{"compound": "MoO2F adsorbed on Mo(110) precovered with 16.9 Si per nm²", "system": "1.12 nm² cell", "method": "RPBE//rev-vdW-DF2", "remark": "the same calculation in rev-vdW-DF2 missed its lab check on clean surfaces; the surface itself rearranges; the layer rearranges into a higher form than its reference, and a lower one may exist; an adsorbed state may be short-lived", "adsorption energy (negative if bound) [eV]": -1.78, "change in adsorption energy from the clean surface (positive if weaker) [eV]": 2.04}